Simulation summary

HSEsol predicts that Ge9Si (space group R3m) has a calculated smallest direct gap of 0.996 eV.
HSE06@PBE gives Li2TaNbO6 (space group R3) (+1.5% biaxial strain in the (0001) plane) a calculated smallest direct gap of 6.014 eV.
HSE06@PBE gives Y<sub>3</sub>Si<sub>6</sub>N<sub>11</sub> (space group No. 100) ((110) biaxial strain, ε<sub>∥</sub> = -2.25%, ε<sub>⊥</sub> = 0) a calculated smallest direct gap of 4.624 eV.
rev-vdW-DF2 predicts that AsCl3 (space group P212121) (-1% uniaxial strain along [001]) has a calculated smallest direct gap of 3.918 eV.
PBE0 predicts that Mg<sub>3</sub>Al<sub>2</sub>N<sub>4</sub> (space group No. 15) has a calculated smallest direct gap of 4.610 eV.
HSE06 hybrid DFT gives ordered Sc<sub>0.75</sub>Al<sub>0.25</sub>N (space group No. 65) a calculated smallest direct gap of 1.258 eV.
PBE+D3(BJ) predicts that W2Mo2S5Te3 (space group Cm) (+1.5% biaxial strain in the (010) plane, other dimensions held) has a calculated smallest direct gap of 1.206 eV.
DFT (PBEsol) gives yttrium fluoride (space group No. 164) (remark: doubtful) a calculated smallest direct gap of 7.722 eV.
optB86b-vdW gives ordered Ba<sub>0.5</sub>Sr<sub>0.5</sub>ZrO<sub>3</sub> (space group No. 225) a calculated smallest direct gap of 3.247 eV.
DFT-LDA predicts that molysite (ferric chloride) has a calculated smallest direct gap of 0.501 eV.
DFT (PBE) gives zinc silicon nitride (space group No. 156) (biaxially strained by +2.4% in the (0001) plane) a calculated smallest direct gap of 0.395 eV.
DFT (PBEsol) gives half-Heusler TiPtGe (space group No. 216) (uniaxial strain ε = +0.8% along [001]) a calculated smallest direct gap of 1.777 eV.
r2SCAN meta-GGA gives MgIn<sub>2</sub>HfO<sub>6</sub> (space group No. 187) a calculated smallest direct gap of 0.526 eV.
HSE06@PBE gives ordered Ge<sub>1.5</sub>Si<sub>1.5</sub>N<sub>4</sub> (space group No. 6) (biaxially strained by +2.25% in the (001) plane) a calculated smallest direct gap of 4.603 eV.
PBEsol+D3(BJ) predicts that ordered In<sub>0.5</sub>Ga<sub>0.5</sub>Se (space group No. 160) (biaxially strained by +1% in the (0001) plane) (remark: doubtful: the gap is so narrow that the bands may be crossed or inverted) has a calculated smallest direct gap of 0.105 eV.
HSE06@PBE gives a two-dimensional crystal of WSeTe (uniaxially strained by +1% along a shortest lattice vector) a calculated smallest direct gap of 1.834 eV.